DFT results

* K3TeO4F in P-43m: HSEsol (remark: doubtful) harmonic mean of the directional hole effective masses 5.019 m_0
* Pt4Ni3PdAu4Al4 in I4mm: PET-OMat-S (machine-learned potential) bulk modulus B0 163 GPa
* BaZn2Bi2 in I4/mmm, +1% uniaxial strain along [110]: BEEF-vdW density of electronic states g(E) within roughly 0.2 eV on either side of the Fermi level 0.275 states/eV per atom
* SrGe2Te3 in P-3m1: PBEsol bulk modulus B0 48 GPa
* In3Ag2Co2Sb3 in P3m1, -1.2% uniaxial strain along [1-100]: HSE06 density of electronic states g(E) within roughly 0.2 eV on either side of the Fermi level 0.369 states/eV per atom, strain energy per atom 0.435 meV/atom, uniaxial stress (+ tensile, − compressive) -0.611 GPa
* NaP3O8 in C2/m: r2SCAN mean bond length between the Na site and its 2 nearest neighbours 2.404 Å
* Hf5MoCo4 in P4/mmm, +4.5% shear strain between [100] and [001]: PBEsol+SOC density of electronic states g(E) within roughly 0.2 eV on either side of the Fermi level 0.907 states/eV per atom, maximum local spin moment 0.809 μ_B, max. abs. orbital moment on a single atom 0.058 μ_B
* ordered Hg0.2Zn0.8Se0.2Te0.8 in Cm, at 1.5 GPa: CAM-B3LYP calculated electronic band gap 4.2 eV